According to BEEF-vdW, FeCo2Mg4 (I4/mmm) (cell parameters taken from FeCo2Al4) has an average DOS within approximately ±0.2 eV of the Fermi level of 0.944 states/eV per atom, a DOS spin polarization near EF of -74.54 % and a largest local magnetic moment (spin contribution) of 1.819 μ_B.

According to DFT (LDA), MnPt8 (I4/mmm) has an average DOS within approximately ±0.2 eV of the Fermi level of 1.298 states/eV per atom, a DOS spin polarization near EF of 28.92 % and a largest local magnetic moment (spin contribution) of 3.475 μ_B.

According to optB88-vdW, V3Se2 (I4/mmm) has an average DOS within approximately ±0.2 eV of the Fermi level of 0.691 states/eV per atom.

At the DFT-r2SCAN level, BaSrZnGe (Amm2) (cell parameters taken from BaSrSnGe) shows an average DOS within approximately ±0.2 eV of the Fermi level of 0.690 states/eV per atom, an average vF of 2.228 10⁵ m/s, an unscreened plasma energy averaged over polarisation directions of 1.804 eV and a product of resistivity and electron mean free path, averaged over directions of 37.09 10⁻¹⁶ Ω m².